{"formula": "ordered ZnS0.5Te0.5", "sg": "P3m1, #156", "xc": "Stillinger-Weber (force field)", "cell volume per atom [Å³ per atom]": 24.2}
{"formula": "2H-WSe2", "sg": "P63/mmc, #194", "case": "ε_biax = -0.75% in the (0001) plane", "xc": "DFT (LDA)", "computed smallest direct gap [eV]": 1.599, "experimental value": "unstrained WSe2 (2H, P63/mmc): smallest direct gap 1.78 eV (single crystal, 117 K, A exciton series limit, n = 2 to 5, thickness above 200 nm, exciton absorption series)"}
{"formula": "RbBe3MnF9", "sg": "P-6c2", "xc": "PBE+U", "unit-cell edge length a [angstrom]": 6.872, "lattice parameter c [angstrom]": 9.988, "experimental value": "a = 6.784, c = 9.855 Å (benitoite type, powder)"}
{"formula": "CaBiI", "sg": "Fmmm, #69", "case": "at a pressure of 4 GPa", "xc": "DFT-PBE", "maximum first-shell Bi–neighbour separation r_max [angstrom]": 3.103, "volumetric strain [%]": -11.17}
{"formula": "Hf5TiN6", "sg": "C2/m, #12", "xc": "MACE-MPA-0 (machine-learned potential)", "ΔE_f [eV atom⁻¹]": -1.81}
{"formula": "Au2InAs", "sg": "Pmn21", "case": "on the lattice of Pt2InAs", "xc": "DFT (LDA)", "average distance from each atom to its closest neighbor [angstrom]": 2.629, "avg. NN distance at the Au site (9 neighbors) [angstrom]": 2.758}
{"formula": "CuTaCo2", "sg": "P4/mmm, #123", "xc": "WC", "density of states within about 0.2 eV of the Fermi energy [states/eV per atom]": 0.651, "mean Fermi speed [10⁵ m/s]": 1.750, "largest local magnetic moment (spin contribution) [μ_B]": 0.000}
{"formula": "Ce2NAs", "sg": "P3m1, #156", "xc": "DFT-PBEsol", "crystal density [g/cc]": 6.129, "average distance from each atom to its closest neighbor [angstrom]": 2.441, "unit-cell edge length a [angstrom]": 3.970, "lattice parameter c [angstrom]": 7.328, "avg. 1NN shell distance (Ce site) [angstrom]": 2.355}
{"formula": "La2YAl3O9", "sg": "P4/mmm, #123", "case": "ε_biax = +1.5% in the (001) plane", "xc": "DFT-PBE", "remark": "doubtful", "hole effective mass m_h* harmonically averaged over directions [m₀]": 0.935}
{"formula": "NaBiTeSe", "sg": "P3m1, #156", "case": "P3m1 ordered phase, 50% dissimilar pairs", "xc": "DFT (LDA)", "remark": "doubtful: it includes the strain energy of another functional's geometry", "ΔE_f [eV atom⁻¹]": -0.37}
{"formula": "Hg2CuSn", "sg": "Fm-3m, #225", "xc": "PET-OMat-S (machine-learned potential)", "remark": "without LO-TO splitting", "highest phonon wavenumber at q = 0 (without LO–TO splitting) [cm^-1]": 75}
{"formula": "La2VO5", "sg": "I4/m", "xc": "DFT-r2SCAN", "magnetic moment per atom [μ_B/atom]": 0.00}
{"formula": "ordered Ta0.25Nb0.75C", "sg": "Cmmm, #65", "xc": "DFT-PBEsol", "computed E_gap [eV]": 0.00}
{"formula": "beta-Zn2V2O7", "sg": "C2/m", "xc": "DFT-PBEsol", "d_min(Zn–first shell) [angstrom]": 1.991, "maximum first-shell Zn–neighbour separation r_max [angstrom]": 2.276}
{"formula": "AlN", "sg": "P63/mmc, #194", "case": "NiAs-type starting geometry", "xc": "PET-OMat-S (machine-learned potential)", "energy relative to the P63/mmc phase [meV/atom]": 219.3}
{"formula": "ordered TiCl1.5I1.5", "sg": "Amm2, #38", "case": "-1% axial strain in the [100] direction", "xc": "PBE+D3(BJ)", "maximum first-shell Ti–neighbour separation r_max [angstrom]": 2.990, "avg. transverse strain ε_T [%]": 0.174}
{"formula": "Zr3S2Se2Te2", "sg": "C2/m, #12", "xc": "rev-vdW-DF2", "crystal density [g/cc]": 5.184, "average distance from each atom to its closest neighbor [angstrom]": 2.666, "unit-cell edge length a [angstrom]": 14.34, "unit-cell edge length b [angstrom]": 3.785, "lattice parameter c [angstrom]": 9.336, "β angle of the conventional unit cell [deg]": 108.2}
{"formula": "rock-salt InTe", "case": "ε_biax = -2.4% in the (001) plane", "xc": "PET-OMat-S (machine-learned potential)", "remark": "without LO-TO splitting", "highest phonon wavenumber at q = 0 (without LO–TO splitting) [cm^-1]": 95}
{"formula": "MgZnGeO4", "sg": "I212121", "case": "+1.2% uniaxial strain along [010]", "xc": "rigid-ion Morse (force field)", "cell volume per atom [Å³ per atom]": 12.2}
{"formula": "ordered GaTe0.5S0.5", "sg": "R-3m, #166", "xc": "DFT-PBE", "ΔE_f [eV atom⁻¹]": -0.24}
{"formula": "Te2Ta2O9", "sg": "Fdd2, #43", "xc": "DFT-HSE06", "computed smallest direct gap [eV]": 4.341}
{"formula": "CoIrNi2Si8", "sg": "R-3m, #166", "case": "+2% axial strain in the [0001] direction", "xc": "DFT-PBE", "remark": "doubtful: it includes the strain energy of another functional's geometry", "strain energy [meV/atom]": 0.572}
{"formula": "ordered Si1.5Ge1.5N4", "sg": "Cc, #9", "case": "shear strain of +3.6% between the [001] and [010] directions", "xc": "r²SCAN+rVV10", "remark": "doubtful", "hole effective mass m_h* harmonically averaged over directions [m₀]": 1.491}
{"formula": "VSe2", "case": "sheet, +1% biaxial strain in its plane", "xc": "DFT-HSE06", "VBM depth below vacuum [eV]": 6.29}